Computed values

F3Na3O3Te (space group R3, rhombohedral) by HSE → calculated least direct gap 4.59 eV, calculated band gap with spin-orbit coupling 4.56 eV, calculated least direct gap with spin-orbit coupling 4.58 eV
Al4Ni15Pt (space group P4/mmm, tetragonal) by r²SCAN → resistivity times mean free path along worst axis 22.4 ×10⁻¹⁶ Ω m², spin polarisation of current 28 %
AsIrSe (space group P2_13, cubic) by r²SCAN → volume 17.8 Å³/atom
CsFe2O16P5 (space group Pc, monoclinic) by r²SCAN+U → mean Bader charge (Cs) 0.94 e, mean Bader charge (Fe) 2.08 e, mean Bader charge (P) 3.88 e, mean Bader charge (O) -1.53 e